First-principles data

Crystal; Symmetry; System; Functional; Remark; Result
Ba2 Pd3; Immm; on the lattice of Sr2Pd3; DFT (PBEsol); -; mean density of states in a window of roughly ±0.2 eV centred on E_F 0.291 states/eV per atom
SrAl3Si; I4mm; -; PBEsol+D3(BJ); doubtful; mean density of states in a window of roughly ±0.2 eV centred on E_F 0.392 states/eV per atom
Cl4 S1 Se3 Y4; Fmm2; -; DFT (r2SCAN); doubtful: it includes the strain energy of another functional's geometry; enthalpy of formation -2.42 eV/atom
Ti4InSiN2; P-6m2; -; hybrid DFT (HSE06); -; "elastic stiffness coefficient c33 302.7 GPa; elastic stiffness coefficient c44 121.7 GPa; isotropic Poisson ratio (VRH) 0.249; v_L (polycrystal) 7.439 km s⁻¹; transverse acoustic velocity v_T in polycrystalline form 4.299 km s⁻¹; Debye temperature (elastic) 602.7 K"
Cd1 Hg1 Te4 Zn2; P4̄m2; -; DFT (PBEsol); without LO-TO splitting; highest Γ-point phonon frequency 184 cm-1
As1 Sb3 Se4 Te2; Pm; -; r2SCAN+D3(BJ); -; cell volume per atom 28.2 Å3/atom
Al2 Ba2 Ge1 Si1 Zn4; Amm2; -; r2SCAN+SOC; -; "mean density of states in a window of roughly ±0.4 eV centred on E_F 0.316 states/eV per atom; mixing enthalpy with respect to I4mm BaZn₂AlGe and I4mm BaZn₂AlSi -1.233 meV atom⁻¹"
Sc3Pd2Cu; P4/mmm; -; hybrid DFT (HSE06); -; calculated band gap 0.00 eV
Al2 As2 In1 N1; Imm2; -2.25% biaxial strain in the (100) plane, other dimensions held; DFT (r2SCAN); -; "elastic strain energy 14.60 meV atom⁻¹; average in-plane stress (tensile positive) -5.522 GPa"
F; Fmmm; at 2 GPa; rev-vdW-DF2; -; cell volume per atom 12.9 Å3/atom
K1 O2 Sr1 Tl1; C2/m; -; rVV10; -; enthalpy of formation -1.87 eV/atom
As1 F4 K1; C2; +1.5% biaxial strain in the (001) plane; r2SCAN+D3(BJ)-ATM; -; cell volume per atom 16.9 Å3/atom
W3Rh5; Amm2; -; DFT (r2SCAN); -; "length of lattice vector a 4.390 Å; b-axis lattice constant 5.466 Å; unit-cell parameter c 9.567 Å; density 15.42 g/cm^3; mean NN distance 2.696 Å; shortest bond length from W to its first coordination sphere 2.691 Å"
InTaO4; Cmmm; -; r2SCAN+D3(BJ)-ATM; -; "min. optical phonon freq. at Γ (imag. as negative) 29.06 cm-1; mean clamped-ion dielectric constant 4.586; directionally averaged long-wavelength refractive index 2.142"
NaBaHgAs; F-43m; -; TASK; -; hole eff. mass (directional harmonic avg.) 0.581 m_e
Al1 Mg2 Nb1 O6; Fm3̄m; -; HLE17; doubtful; hole eff. mass (directional harmonic avg.) 1.586 m_e